Task: estimate the r²SCAN result for BaSr(SeO3)2 in R-3.
Answer: frequency ω of the strongest infrared-active mode 706 cm⁻¹, IR intensity of the most intense mode 3003 km/mol, sum of IR intensities 4715 km/mol and highest polar LO phonon frequency 809 cm⁻¹